Computed values

formula	space group	case	functional	result	experimental value
tetragonal nickel(II) selenide	P4/nmm	free-standing 2D crystal, 4-layer	DFT (LDA)	density of electronic states g(E) within roughly 0.2 eV on either side of the Fermi level 1.149 states/eV per atom	-
monoclinic Ag2CuAl	Cm	(010) facet, 5.9 Å thick layer	DFT (PBEsol)	density of electronic states g(E) within roughly 0.2 eV on either side of the Fermi level 0.267 states/eV per atom	-
WGeSi	P4/nmm	(100) surface, 6.5 Å film	DFT (PBEsol)	density of electronic states g(E) within roughly 0.2 eV on either side of the Fermi level 0.724 states/eV per atom	-
orthorhombic CoPd	Pmmn	-	DFT (r2SCAN)	density of electronic states g(E) within roughly 0.2 eV on either side of the Fermi level 0.901 states/eV per atom; average Fermi velocity 3.480 10⁵ m/s; spin polarization near the Fermi level -73.29 %; highest spin moment of any atom 2.075 μ_B	CoPd (phase not stated): ordered moment = 1.97 μB (for Co, neutron diffraction)
orthorhombic TiRuO4	Cmmm	(010) facet, 13.3 Å thick layer	revPBE	density of electronic states g(E) within roughly 0.2 eV on either side of the Fermi level 0.529 states/eV per atom; spin polarization near the Fermi level -20.81 %; highest spin moment of any atom 1.196 μ_B	-
tetragonal WMoGe2Si2	P4mm	(110) facet, 9.3 Å thick layer	DFT (LDA)	density of electronic states g(E) within roughly 0.2 eV on either side of the Fermi level 0.623 states/eV per atom	-
SnSi3	Pmma	(001) surface, 11.4 Å film, hydrogen-capped	revPBE	density of electronic states g(E) within roughly 0.2 eV on either side of the Fermi level 0.038 states/eV per atom; surface energy referenced to the bulk and molecular H2 0.556 J m⁻²	-
Au2Cu5	C2/m	(100) surface, 4.4 Å film	DFT (PBEsol)	density of electronic states g(E) within roughly 0.2 eV on either side of the Fermi level 0.350 states/eV per atom	-